Calculated properties

| Crystal | System | Functional | d(La–Si) of the new bond in the product [Å] |
|---|---|---|---|
| Si(100)-(2×1):H (one H per dimer atom) | reaction Si-H* + La(iPrCp)3 → Si-La(iPrCp)2* + iPrCpH (ligand exchange on a hydrogen-ended surface), 1.18 nm² surface cell | r2SCAN+rVV10 | 3.16 |